| crystal | space group | system | theory | remark | formation energy [eV/atom] |
|---|---|---|---|---|---|
| ZrRuSi | P$\bar{6}$2m, hexagonal | - | r²SCAN | - | -1.0 |
| RhCu$_3$Al$_4$ | P4/mmm, tetragonal | - | rMS-RPBEl | doubtful: it includes the strain energy of another functional's geometry | -0.5 |
| Ga$_4$In$_4$As$_6$BiSb | Pm, monoclinic | - | PET-OMAD-S (machine-learned potential) | - | -0.1 |
| FeMnS3 | P21/m | - | mBEEF | doubtful: it includes the strain energy of another functional's geometry | -0.5 |
| RuPt | Pmma, orthorhombic | - | PET-OMat-S (machine-learned potential) | - | 0.1 |
| Bi$_2$GaSbTe$_6$ | Cm, monoclinic | - | HSE | doubtful: it includes the strain energy of another functional's geometry | -0.2 |
| MnPt$_2$ | Pnma, orthorhombic | - | LDA | doubtful: it includes the strain energy of another functional's geometry | -0.2 |
| Cs$_2$Zn$_2$SbP | P$\bar{6}$m2, hexagonal | 50% unlike-species pairs, P$\bar{6}$m2 ordering | r²SCAN | - | -0.5 |
| MgMn$_4$S$_4$Te | I$\bar{4}$m2, tetragonal | - | r²SCAN | - | -1.1 |
| LiH$_3$NBr | P2$_1$, monoclinic | - | PBEsol+D3(BJ) | doubtful: it includes the strain energy of another functional's geometry | -0.9 |
| Ru2RhAl3 | P4/mmm | - | PET-OMAD-S (machine-learned potential) | - | -0.8 |
| PdIn$_5$ | P4/mmm, tetragonal | - | r²SCAN | - | -0.2 |
| Ag$_3$TaSeTe$_3$ | R3m, rhombohedral | - | GGA-PBEsol | - | -0.1 |
| Au2AgSb | P4/mmm | - | PBEsol+D3(BJ) | - | 0.2 |
| TaCo$_5$ | C2/m, monoclinic | - | PET-OMat-S (machine-learned potential) | - | -0.1 |
| Ca2Ni4AgSb3 | P-4m2 | - | HSE | doubtful: it includes the strain energy of another functional's geometry | -0.5 |
| Na2TaBiO6 | R3 | - | GGA-PBEsol | - | -1.9 |
| Pb2VMo2Se10 | P-3m1 | - | MS-B86bl | doubtful: it includes the strain energy of another functional's geometry | -0.1 |
| InSc2AlO5 | P3m1 | - | RPA@r²SCAN | - | -2.9 |
| HfZrO4 | Pc | - | WC | doubtful: it includes the strain energy of another functional's geometry | -3.6 |
| Sr$_2$Cu$_2$Cr$_2$TeS$_5$ | Pm, monoclinic | - | HSE | - | -1.2 |
| NbTiN | P4/nmm | - | r²SCAN | - | -1.0 |
| CrMn$_2$Co | Fm$\bar{3}$m, cubic | - | WC | doubtful: it includes the strain energy of another functional's geometry | 0.1 |
| LiHg$_2$AlSe$_4$ | I$\bar{4}$2m, tetragonal | - | r²SCAN | - | -0.8 |
| BaSrO$_2$ | P$\bar{3}$m1, trigonal | - | HSE | - | -2.6 |
| Ag$_2$CdSiS$_4$ | I$\bar{4}$2m, tetragonal | - | r²SCAN | - | -0.6 |
| C$_{13}$H$_6$F$_4$O$_4$Te | P2$_1$2$_1$2$_1$, orthorhombic | - | r²SCAN+D3(BJ) | - | -0.5 |
| Rh$_2$MnIn | P4/mmm, tetragonal | - | PET-OMat-S (machine-learned potential) | - | -0.3 |
| Cu$_3$ZnAl$_2$ | P4/mmm, tetragonal | - | PET-MAD-S 1.6 (machine-learned potential) | - | -0.2 |
| CrTa$_4$ZrB$_6$ | P2/m, monoclinic | - | r²SCAN+rVV10 | - | -0.5 |
| Sr$_2$SnTe$_5$ | Cm, monoclinic | - | r²SCAN | - | -0.9 |
| Sc3In3WO12 | R3 | - | LAK | doubtful: it includes the strain energy of another functional's geometry | -2.8 |